At the PBEsol on rescaled r²SCAN geometries level, an isolated 0.73 nm thick (11$\bar{2}$0) slab of WC (tungsten carbide) (#187) (5-monolayer film, J ∥ [1$\bar{1}$00], 300 K) (remark: not checked against measurements; functionals differ widely on its moments) shows a ballistic-limit G/W of 3.04 G₀/nm, a specific ballistic conductance G$_b$/A of 0.325 ×10¹⁵ S/m², a (G$_{bal}$/A)/(G$_{bal}$/A)_bulk of 1.07 and a bulk-normalized conductivity (CRTA, same τ as bulk) of 0.586.
According to r²SCAN+rVV10//rev-vdW-DF2, the elementary step cyclo[CH(SiI$_3$)CHCHCHCH]_ads → Cp_ads + SiI$_3$_ads at the silicon-terminated NbSi$_2$(10$\bar{1}$2) surface (remark: the same calculation in rev-vdW-DF2 missed its lab check) has an activation barrier relative to the adsorbed reactant of 1.05 eV and an apparent activation energy relative to the gas-phase reactant of -0.68 eV.
According to r²SCAN, an In atom (bonded to 6 O; 3.72 Å from the defect) at interstitial H (charge -1; as H on metal; nearest metals Ga at 1.5 Å, Ga at 3.0 Å, In at 3.0 Å, Ga at 3.1 Å and Ga at 3.2 Å) in amorphous indium gallium oxide with an atomic In:Ga ratio of 3:1 (remark: not checked against measurements; a learned potential made the glass; usually not the lowest form at this charge; without the cell's charged background, about 0.2 eV higher per unit of positive charge; with the core hole its sign may differ) has an initial-state indium 1s core-electron binding energy minus its mean value in the film without defects of 0.14 eV and an initial-state contribution to the In 1s binding energy shift, referenced to the same atom with no defect present of -0.12 eV.
At the HSE06-D3(BJ)//r²SCAN+rVV10 level, tricarbonyl(trimethylenemethane)ruthenium adsorbed on a full inhibitor layer of butanoic acid (bound by nPrCOOH + NH2* → C4H7O2* + NH3; 4.3 per nm²), less one molecule per cell, on NH$_2$/NH-terminated amorphous Si$_3$N$_4$ (4.3 NH$_2$/nm², 4.3 NH/nm²) (slab cell with a surface area of 1.16 nm²) (remark: not checked against measurements; one patch of a glass that a learned potential made; the slab has a lower form) shows an E$_{ads}$ of the molecule (negative = bound) of -0.61 eV.